Computed values

Calculations on orthorhombic BaNi₅P₂ [Immm] with r2SCAN yield an average atomic basin volume of barium from Bader analysis of 22.7 Å³, an average atomic basin volume of nickel from Bader analysis of 12.9 Å³ and an average atomic basin volume of phosphorus from Bader analysis of 14.7 Å³.